Computed values

Calculations on aqueous [Hf(NO3)(OH)(H2O)5]²⁺ (dodecahedral, singlet, ligand bound by 2 O; ligand, in any protonation state: nitrate) with B3LYP-D4/C-PCM with no outer waters yield a length of the shortest bond between Hf and the ligand's O of 2.272 Å, a longest bond length from Hf to the ligand's O of 2.358 Å, a Hf–O(hydroxide) bond distance of 1.974 Å, a d_min(Hf–OH2) of 2.217 Å and a largest Hf–Ow bond distance of 2.309 Å. With B3LYP-D4/C-PCM with no outer waters, we obtain for [Hf(HO2)2(OH)2(H2O)2] in aqueous solution (distorted pentagonal bipyramidal, singlet, ligand bound by 2 O and 1 OH, protonated at O and coordinated O; ligand, in any protonation state: peroxide) a length of the shortest bond between Hf and the ligand's O of 2.097 Å, a longest bond length from Hf to the ligand's O of 2.110 Å, a bond length from Hf to the ligand's OH of 2.305 Å, a minimum hafnium–oxygen bond length to an OH ligand of 2.022 Å, a maximum Hf–OH bond distance of 2.035 Å and a d_min(Hf–OH2) of 2.323 Å.